crystal	symmetry	method	calculated density [g/cm³]	atomization energy per atom [eV per atom]	total DOS at the Fermi energy [per eV per atom]	experiment
rhombohedral MoN	No. 166	DFT (r2SCAN)	9.10	5.64	0.469	MoN (phase not stated): density 9180 kg/m³